Computed values

Calculations on MgYPdAu (#216) with r²SCAN yield an electron-phonon coupling constant λ of 0.781 and an electrons' mean free path at 300 K of 4.421 nm.